ordered GaTe₀.₂₅Se₀.₂₅S₀.₅, two-dimensional structure | HSE06@PBE (remark: doubtful) | ionization energy 5.75 eV
HfTi8 [Amm2] | PBEsol | lattice constant a 2.827 Å | b 4.553 Å | unit-cell parameter c 23.69 Å | crystal density 6.115 g cm⁻³ | mean nearest-neighbour (NN) spacing 2.679 Å | distance from hafnium to the closest atom in its first coordination shell 2.671 Å